Simulation summary

A film, in (100) orientation, of TiCu (thickness of about 8 Å, with substitution of the outermost Cu by Co) was studied in vdW-DF-cx, where its work function equals 3.27 eV.

the SrPtIn2(001) surface (space group No. 63) (12.0 Å thick film) was studied in PBEsol, where its work function equals 3.66 eV.

Within r²SCAN, the VGeSi(110) surface (space group No. 22) (6.1 Å thick film) is found to have a work function of 4.61 eV.

the TaW(010) surface (space group No. 10) (6.8 Å thick film) was studied in rev-vdW-DF2, where its work function equals 4.97 eV.